compound; case; method; remark; result
amorphous InGaZnO4 with a low mass density of 5.53 g cm⁻³; "Zn atom (bonded to 4 O; 3.44 Å from the defect) at an O vacancy (charge +2; the missing O was bonded to 1 In, 1 Ga and 1 Zn; nearest metals Zn at 2.4 Å, In at 2.5 Å, Ga at 2.7 Å, Zn at 3.0 Å and In at 3.2 Å)"; HSE06 on r²SCAN geometries; "such values missed their lab check; a learned potential made the glass"; quadrupole coupling C_Q of ⁶⁷Zn 8.5 MHz
SiO2/4H-SiC structure (polar faces) after nitridation; "O vacancy (charge 0; 5.4 Å into the amorphous SiO2 from the interface at the Si face (0001) of 4H-SiC; nearest its centre are Si at 1.3 Å, Si at 1.4 Å and O at 2.3 Å) in a stack"; PBEsol on HSE06 geometries; "atoms' shifts narrowly missed their lab check; one small model of the interface"; "initial-state Si 2p binding-energy shift caused by the defect (one atom 1.3 Å from the defect's centre) -0.06 eV; initial-state Si 2p binding-energy shift caused by the defect (one atom 1.4 Å from the defect's centre) -0.04 eV; initial-state O 1s binding-energy shift caused by the defect (one atom 2.3 Å from the defect's centre) 0.06 eV; initial-state O 1s binding-energy shift caused by the defect (one atom 2.4 Å from the defect's centre) 0.09 eV; initial-state O 1s binding-energy shift caused by the defect (mean over 3 atoms 2.5 Å from the defect's centre) -0.01 eV; initial-state O 1s binding-energy shift caused by the defect (one atom 2.6 Å from the defect's centre) -0.08 eV"